DFT results

| Formula | System | Functional | Remark | Initial-state Ga 1s core-level binding energy shift relative to the Ga average in the defect-free film [eV] | Defect-induced initial-state shift in the Ga 1s binding energy of the same atom [eV] |
|---|---|---|---|---|---|
| amorphous Ga-Zn oxide (Ga:Zn = 5:1) | Ga atom (bonded to 4 O; 3.26 Å from the defect) at an O vacancy (charge 0; the missing O was bonded to 3 Ga; nearest metals Ga at 1.4 Å, Ga at 1.6 Å, Ga at 2.6 Å, Ga at 3.3 Å and Ga at 3.3 Å) | r²SCAN | not checked against measurements; a learned potential made the glass; includes a lasting rearrangement of the glass; with the core hole its sign may differ | 0.04 | -0.15 |
| non-crystalline In-Ga oxide of metal composition In:Ga = 1:5 | Ga atom (bonded to 5 O; 2.44 Å from the defect) at interstitial H (charge -1; as a hydroxyl; nearest metals Ga at 2.4 Å, Ga at 2.5 Å, Ga at 2.5 Å, Ga at 2.7 Å and Ga at 2.8 Å) | r²SCAN | not checked against measurements; a learned potential made the glass; metals trap two of the electrons, and in HSE06 such forms are almost never as stable as charge +1; without the cell's charged background, about 0.2 eV higher per unit of positive charge; with the core hole its sign may differ | -0.12 | 0.12 |
| amorphous Ga-Zn oxide (Ga:Zn = 2:1) | Ga atom (bonded to 4 O; 2.74 Å from the defect) at interstitial H (charge -1; as a hydroxyl; nearest metals Zn at 2.3 Å, Ga at 2.4 Å, Ga at 2.5 Å, Ga at 2.7 Å and Ga at 2.8 Å) | r²SCAN | not checked against measurements; a learned potential made the glass; metals trap two of the electrons; includes a lasting rearrangement of the glass; without the cell's charged background, about 0.2 eV higher per unit of positive charge; with the core hole its sign may differ | 0.25 | 0.20 |